crystal, space group, system, functional, remark, result
TaTi2Fe3Co3Si3, Imm2, -, TM, -, calculated energy band gap 0.0 eV
RbIn4I5, I4/m, (001)-plane biaxial strain: +1.5%, PET-OMAD-S (machine-learned potential), -, frequency of the lowest Γ-point optical mode (negative values denote imaginary frequencies) 11.03 cm-1
SrAg2O2, I41/amd, -, DFT-PBEsol, doubtful: two programs disagree under PBEsol, second-order elastic constant C44 3.30 GPa
Sr2SiF8, C2/m, +1% [001] uniaxial strain, TM, -, cell volume per atom 14 Å³ per atom
Nb3In, Pm-3n, at 6 GPa, WC, -, density of states within about 0.2 eV of the Fermi energy 1.539 states/eV per atom
Zn2HfSnO6, P2_1/c, -, DFT-PBEsol, doubtful: the cell and its end members may not have kept one structure, "energy of mixing ΔE_mix (reference states: ZnHfO3 and ZnSnO3, both in space group Pnma) 0.415 meV atom⁻¹"
Ta2TiCN2, Ama2, -, DFT-r2SCAN, -, cell volume per atom 11 Å³ per atom
Rb4HCl2Br, P2/m, -0.5% [100] uniaxial strain, G0W0+BSE, -, lowest direct exciton binding energy 1.419 eV; lowest bright exciton energy 5.138 eV; RI at 589 nm (incl. excitons) 1.625
ordered MoS1.5Se0.5, Pm, -, r2SCAN+rVV10, -, calculated smallest direct gap 1.665 eV
GaIn2SbTe6, Pm, -, r2SCAN+rVV10, -, frequency of the lowest Γ-point optical mode (negative values denote imaginary frequencies) -37.03 cm-1
Li2PtS2, Cmc2_1, -, r2SCAN+SOC, -, calculated energy band gap 1.2 eV
ordered Sr0.5Ca0.5S, P4/mmm, (001)-plane biaxial strain: +3%, r2SCAN+D3(BJ), -, calculated energy band gap 2.9 eV
HfOsIrAl, F-43m, -, vdW-DF, -, cell volume per atom 16 Å³ per atom
NiCo2Si3, P4/mmm, -, DFT (LDA), -, ΔHf -0.5 eV per atom
YMn2Cd, R3m, -, DFT-PBEsol, doubtful, longitudinal sound speed in the polycrystalline material 3.522 km s⁻¹; S-wave velocity of the polycrystalline material 1.889 km s⁻¹; Debye characteristic temperature from elastic data 236.6 K
Ge3Te4, R-3m, -, r2SCAN+SOC, doubtful, density of states within about 0.2 eV of the Fermi energy 0.494 states/eV per atom
Zr2HfN3, Immm, -, DFT-r2SCAN, -, ΔHf -1.9 eV per atom
SrPtGa2, R-3m, -, HISS, -, calculated energy band gap 0.0 eV
Pb3Hg3SeTe5, Pmm2, -, DFT-r2SCAN, -, directionally averaged hole effective mass (harmonic mean) 0.476 m_0
Mg3Sb2O8, R-3m, -, DFT-r2SCAN, doubtful, directionally averaged hole effective mass (harmonic mean) 0.997 m_0
Pb3Hf2O7, I4/mmm, on the lattice of Ba3Hf2O7, DFT-r2SCAN, -, calculated smallest direct gap 2.415 eV
CrB-type yttrium monosilicide, -, +1.6% [100] uniaxial strain, PET-OMat-S (machine-learned potential), -, frequency of the lowest Γ-point optical mode (negative values denote imaginary frequencies) 141.6 cm-1
ZrTiNi2Ge4, P4mm, at a pressure of 5 GPa, DFT-PBEsol, without LO-TO splitting, highest-frequency Γ mode without LO–TO splitting 291 cm-1
SnSi5C6, P31m, -, HISS, -, calculated smallest direct gap 3.772 eV
Al2BN2P, Imm2, -, DFT (LDA), -, calculated energy band gap 0.8 eV
K2SF6, Fm-3m, -, WC, -, cell volume per atom 16 Å³ per atom
FeCo3Ga4, P4/mmm, -, DFT-HSE06, doubtful: the cell isn't fully relaxed, calculated energy band gap 0.0 eV
La2S2BrI, Pmm2, -, SG4, -, calculated smallest direct gap 2.835 eV
BiSb3Se4Te2, Cm, -, DFT-HSE06, -, calculated energy band gap 0.6 eV
MgZrNi2, P4/mmm, -, SevenNet-l3i5 (machine-learned potential), -, Hill shear modulus 35.97 GPa; Hill-averaged Young's modulus 95.51 GPa; second-order elastic constant C11 124.7 GPa; second-order elastic constant C12 89.56 GPa; second-order elastic constant C13 68.92 GPa; second-order elastic constant C33 127.8 GPa
Sc3NiZn2, P4/mmm, -, DFT-PBEsol, -, frequency of the lowest Γ-point optical mode (negative values denote imaginary frequencies) 99.01 cm-1
RbRhSe2, R3m, -, DFT-PBEsol, -, Debye characteristic temperature from elastic data 255.0 K